Simulation summary

crystal  symmetry  case  functional  remark  result
CmO2  Fm-3m  -  PBEsol  doubtful  density of states N(E) averaged over approximately EF ± 0.4 eV 0.637 states/eV per atom; degree of spin polarisation around EF 100 %
GaAlRu₄La₄  C2, #5  -  LDA  -  density of states N(E) averaged over approximately EF ± 0.4 eV 0.621 states/eV per atom
Ag3Te  Pm-3m  -  MS-PBEl  doubtful  density of states N(E) averaged over approximately EF ± 0.4 eV 0.222 states/eV per atom
AgP2VS6  -  sheet  WC  not the ground state  density of states N(E) averaged over approximately EF ± 0.4 eV 0.296 states/eV per atom; degree of spin polarisation around EF 21.87 %; maximum atom-resolved spin moment 1.228 Bohr magnetons
Au₃Pd  P6₃/mmc, #194  -  r2SCAN  doubtful  density of states N(E) averaged over approximately EF ± 0.4 eV 0.330 states/eV per atom
LaIrCoSi2  I-4m2  neutral Co vacancy, 25-atom cell  r2SCAN-L  -  density of states N(E) averaged over approximately EF ± 0.4 eV 0.521 states/eV per atom
fluorite-type gold dialuminide  -  Sn at the Al position, 1 in 16  r2SCAN  -  density of states N(E) averaged over approximately EF ± 0.4 eV 0.267 states/eV per atom
Ti5Ni7  P-3m1  Pd substituting for Ni (12-fold site), 1 in 21  HSE03  -  density of states N(E) averaged over approximately EF ± 0.4 eV 0.908 states/eV per atom
CaY2HfP4  P2/m  -  r2SCAN  -  density of states N(E) averaged over approximately EF ± 0.4 eV 0.125 states/eV per atom
ordered Hf₀.₅Ti₀.₅N  R3̄m, #166  neutral Hf-on-Ti antisite defect, 28-atom cell  r2SCAN+SOC  -  density of states N(E) averaged over approximately EF ± 0.4 eV 0.372 states/eV per atom
Pt₃Mo₇W₂  Pm, #6  Hf at the W position (site 2 of 2), 1 in 4  r2SCAN+SOC  -  density of states N(E) averaged over approximately EF ± 0.4 eV 0.816 states/eV per atom
Zn₂AuCaGe  I4mm, #107  -  optB86b-vdW  -  density of states N(E) averaged over approximately EF ± 0.4 eV 0.334 states/eV per atom